First-principles data

Q: What does DD-r2SCAN give for the point defect Pd_Ga in CuAu-I ordered In₀.₅Ga₀.₅As in P4̄m2, No. 115 (spin magnetic moments of 0 and 1 μB in charge states +1 and 0, respectively) (remark: such values missed their lab check)?
A: The PL FWHM (0 K, electron capture, initial charge +1) is 0.08 eV.

Task: estimate the r2SCAN ΔSCF on r2SCAN+rVV10 geometries result for a surface Hf atom (bonded to 4 O and 3 Cl, and to O of the adsorbate; 1.9 Å below the adsorbate-free surface's top heavy atom) beside intact adsorbed HCOOH on chlorinated m-HfO₂(1̄11) with 2.3 terminal Cl per nm² plus 6.9 bridging Cl per nm² (coverage 0.76 × 10¹⁴ cm⁻²) (remark: its lab check passed, but had no case like this; its calibration, in a metal, may not carry over; less sure for a transition metal in a compound).
Answer: Hf 4f7/2 core ionization energy (relative to the vacuum level of the surface with no adsorbate, calibrated using one experimental peak) 23.53 eV

Q: What does r2SCAN meta-GGA give for interstitial H in Ti3SiC2 in P63/mmc (another low site, H next to 3 Ti and 3 Si and 1 C, 2.03 Å from the nearest ideal Si site) (remark: rough, from a coarse k-mesh)?
A: The defect relaxation volume is 0.8 Å3.

Q: What does r2SCAN with HSE06 band edges give for the point defect Pb_Sc in cubic Sc₂O₃ (at the 8a Wyckoff position with 6 O nearest neighbours, average distance 2.12 Å) (remark: this method missed its lab check on levels)?
A: The 0–0 transition energy for electron capture starting from charge state 0 is 3.02 eV, the lattice reorganization energy λ (e⁻ capture, initial q = 0) is 0.99 eV, the average phonon energy for electron capture in charge state 0 is 65 meV, the lower limit on the Huang–Rhys factor for electron capture by a center of charge 0 is 15.3, the classical electron capture barrier for charge state 0 is 1.04 eV and the PL FWHM (300 K, electron capture, initial charge 0) is 0.65 eV.

Task: estimate the rev-vdW-DF2 result for the band of the bend of NH bonded to Al and Hf (mixed with the Hf-N stretch of NH bonded to Al and Hf; the higher in wavenumber of 2 such; one mode per cell) at the reacting site after the step N-H* + HfCl4 → N-HfCl3* + HCl on NH₂/H-terminated AlN(101̄0) (one NH₂ on each surface Al, one H on each surface N) (simulation cell of 0.9 nm²) (remark: not checked against measurements; the product may have lower forms).
Answer: I_IR per cell (E ⊥ surface) 60 km/mol

Q: What does r2SCAN meta-GGA give for vacancy-mediated Sc diffusion in Pd₂Si in P6̄2m, No. 189 (substituting for Pd, as a complex with a vacant Pd site) (remark: not checked against measurements)?
A: The vacancy–solute binding energy, positive for attraction is 0.08 eV.

Task: estimate the r2SCAN meta-GGA result for an isolated 1.23 nm thick (100) slab of Ni₂Si in Pnma, No. 62 (30-layer slab, Ni-terminated on both sides, outermost Ni–Ni interlayer spacing 0.63 Å before relaxation, transport along [001] at 300 K) (remark: not checked against measurements).
Answer: ballistic-limit G/W 5.55 G₀/nm, ballistic conductance per unit cross-sectional area 0.348 ×10¹⁵ S/m², Sharvin conductance per unit area relative to the bulk value 0.577 and σ/σ_bulk (same constant τ) 0.340

Q: What does r2SCAN with HSE06 band edges give for the point defect Zr_Si in Si₂CN₄ in Aea2, No. 41 (atoms exchanged with reservoirs of the pure elements) (remark: not converged with the cell's size; not checked against measurements)?
A: The E_form (E_F at midgap) is 0.02 eV and the ground-state defect charge for E_F − E_V = E_g/2 is 0.00 e.

Q: What does DFT (PBEsol) give for randomly placed Pt atoms on Ru sites in Ru in P63/mmc (12.0 per 100 lattice sites)?
A: The smallest nearest-neighbour separation between platinum atoms is 2.66 Å, the shortest Pt–Ru distance is 2.61 Å and the smallest nearest-neighbour separation between ruthenium atoms is 2.55 Å.

Task: estimate the HSE06 on r2SCAN geometries result for a Zn atom (bonded to 4 O at 1.93 to 2.05 Å) in amorphous oxide with a metal composition of In:Ga:Zn = 1:3:6 (defect-free, melt-quenched sample 5) (remark: such values missed their lab check; a learned potential made the glass).
Answer: nuclear quadrupole coupling constant C_Q of ⁶⁷Zn -16.8 MHz

Task: estimate the LAK on r2SCAN geometries result for an O atom (bonded to 4 In and 1 Zn; 3.44 Å from the defect) at two interstitial H from a split H2 (charge 0; as one H on metal and a hydroxyl; the metals nearest to either H are Zn at 1.7 Å, Zn at 2.0 Å, In at 2.5 Å, In at 2.6 Å and In at 2.6 Å) in amorphous oxide with a metal composition of In:Ga:Zn = 5:1:3 (remark: such values missed their lab check; a learned potential made the glass).
Answer: ¹⁷O C_Q 3.12 MHz

Task: estimate the PBEsol on HSE06 geometries result for the point defect S_C in 4H-SiC (4H polytype, charge +1, spin 1/2, on the hexagonal site of C, about Cs symmetry, nucleus: C with 4 Si at 1.88 to 1.89 Å, 3.56 Å from the atom with the most spin, mean of 2 alike).
Answer: isotropic ¹³C hyperfine coupling constant 27.3 MHz, ¹³C anisotropic hyperfine parameter b (A∥ = a + 2b) 0.14 MHz and site spin magnetisation (Voronoi-cell integration) 0.005 electrons

Task: estimate the r2SCAN ΔSCF on r2SCAN+rVV10 geometries result for a C atom (bonded to H, N and C; one of 2 alike) of intact adsorbed pyrrole on clean (101)-oriented anatase-type TiO₂ surface (coverage 0.86 × 10¹⁴ cm⁻²).
Answer: C 1s core ionization energy (relative to the vacuum level of the surface with no adsorbate, calibrated using one experimental peak) 290.38 eV

Task: estimate the G0W0@ωB97X-D3(BJ)//ωB97X-D3(BJ) result for gaseous FeCpH(CO)2 (name: dicarbonyl(cyclopentadienyl)hydridoiron) (remark: not checked against measurements).
Answer: ionisation energy of occupied level 19, counted from the highest, degenerate levels grouped 34.3 eV

Task: estimate the RPBE ΔSCF on r2SCAN+rVV10 geometries result for an F atom (bonded to C; F-C 1.38 Å; one of 4 alike) of intact adsorbed hexafluorobutadiene on bare Al(111) (coverage 0.91 per nm²) (remark: its lab check passed, but had no case like this; at best metastable, as a reacted form is lower).
Answer: F 1s binding energy (referenced to the Fermi level, calibrated to one measured line) 685.80 eV

Task: estimate the r2SCAN meta-GGA result for the point defect Kᵢ in wurtzite BeO (remark: may be far off, from a poor partition).
Answer: Bader charge on K for defect charge state q = +1 0.72 e and Bader charge on K for defect charge state q = 0 0.71 e

Q: What does r2SCAN meta-GGA give for a Si dangling bond (backed by three Si) near the interface of Si2N2O on Si(001) (1.0 Å into the Si from interface 2, total charge 0, reaction: Si• + H2 → Si-H + H) (remark: one path at one site in one model; an end point may not be fully relaxed; the same calculation in HSE06 missed its lab check)?
A: The reaction energy from isolated reactants to isolated products is 1.36 eV.

Task: estimate the r2SCAN+rVV10 result for a surface O atom (bonded to H and 2 Al, and to Al of the adsorbate; level with the adsorbate-free surface's top heavy atom; one of 2 alike) beside the adsorbed product of the step O-H* + AlMe2(OiPr) → O-AlMe(OiPr)* + CH4 on (0001)-oriented α-Al₂O₃ with its surface hydroxylated to 15.3 bridging OH per nm² (coverage 0.73 × 10¹⁴ cm⁻²) (remark: the product may have lower forms).
Answer: O-H bond distance 0.96 Å, minimum O–Al bond length 1.89 Å, maximum bond distance r_max(O–Al) 2.01 Å and surface–adsorbate O–Al bond length 2.11 Å

Task: estimate the r2SCAN+rVV10 result for the reaction Ni* + Htfac(g) → Ni(tfac)(g) + 0.5 H2(g) (tfac = trifluoroacetylacetonate) at the added Ni atom (originally bonded to 3 Ni) on Ni(111) with an adatom (1.30 nm² cell) (remark: not checked against measurements).
Answer: energy of the overall reaction per atom removed 1.20 eV

Task: estimate the r2SCAN meta-GGA result for Ru₂Al₃ in I4/mmm, No. 139 (structure type Os₂Al₃, shear plane (010), shear direction [100], other σ_ij = 0).
Answer: true (Cauchy) shear stress when sheared by 1.4% 1.93 GPa, true (Cauchy) shear stress when sheared by 3.5% 4.81 GPa, true (Cauchy) shear stress when sheared by 7% 9.45 GPa, true (Cauchy) shear stress when sheared by 10.5% 13.6 GPa, true (Cauchy) shear stress when sheared by 14% 17.2 GPa and true (Cauchy) shear stress when sheared by 17.5% 20.2 GPa

Task: estimate the r2SCAN meta-GGA result for interstitial H in amorphous Sn-Zn oxide (Sn:Zn = 1:2) (mean over sites) (remark: a learned potential made the glass; not checked against measurements; in r2SCAN it would probably ionise first at some sites).
Answer: E_a,min of a single metal-to-metal H hop, q = -1 0.95 eV

Q: What does r2SCAN meta-GGA give for Ge (Fd-3m) with Ti on 3.12% of the Ge sites (1.4×10²¹ cm⁻³) (periodic array of neutral dopants, at the undoped r2SCAN lattice, no spin-orbit coupling, conduction band edge taken at L) (remark: not checked against measurements)?
A: The doping-induced valence band edge shift (aligned at the host cores) is -0.293 eV, the retained spectral weight at the valence band maximum (VBM) is 76 %, the fraction of the valence band edge state on titanium is 17 %, the energy shift of the bottom of the conduction band on doping, with the cores of the host atoms lined up is 0.119 eV, the fraction of spectral weight preserved at the conduction band edge is 75 % and the Ti-projected weight of the conduction-band edge is 1.9 %.

Task: estimate the r2SCAN ΔSCF on HSE06 geometries result for an N atom (bonded to 1 Ge at 1.92 Å and 3 Ga at 1.96 to 2.02 Å; bonded to the added Ge; 1.5 Å into the GaN from the interface at the Ga face (0001) of GaN) at a Ga dangling bond (backed by three N) with Ge in place of the Ga (charge +1; spin moment 1 μB; 0.9 Å into the GaN from the interface at the Ga face (0001) of GaN) in a stack of Al₂SiO₅/GaN(0001) (remark: atoms' shifts narrowly missed their lab check; one small model of the interface; the mean of any spin-split line).
Answer: N 1s chemical shift relative to the same atom in the absence of the defect 1.01 eV

Task: estimate the ωB97M-V/SMD//B3LYP-D4 with no outer waters and a literature proton hydration energy result for the aqueous equilibrium [Mn(C6H5N3)(H2O)5]²⁺ ⇌ [Mn(C6H4N3)(H2O)5]⁺ + H⁺ (ligand, in any protonation state: benzotriazole) (remark: this method missed its lab check; the method's mean absolute error on like measurements is 4.1 log units; a structure keeps a stray imaginary mode).
Answer: −log K_a at 25 °C 4.6 and standard Gibbs free energy change for the reaction at 25 °C 26.0 kJ mol⁻¹